First-principles data

crystal & symmetry & case & method & mean electron effective mass [electron masses] & measured \\
\hline
rhombohedral InGa$_3$O$_6$ & R3 & +1% biaxial strain in the (0001) plane & PBEsol & 0.19 & - \\
cubic Sr$_2$HfPbO$_6$ & Fm$\bar{3}$m & - & PBEsol & 0.32 & - \\
BaSnS2 & P21/c & - & rev-vdW-DF2 & 0.73 & - \\
hexagonal CdS & P6$_3$mc & - & PBE & 0.12 & CdS (phase not stated): electron mass 0.2 m_e (isotropic) \\
SnGeSi4O12 & C2 & -1% biaxial strain in the (001) plane & revPBE+D3 & 0.69 & - \\
rhombohedral BiFe$_2$AlO$_6$ & R3 & - & LDA & 1.63 & - \\
BeF2 & P6222 & - & GLLB-SC & 0.73 & - \\
trigonal Ga$_2$Al$_5$BN$_8$ & P3m1 & - & PW91 & 0.31 & - \\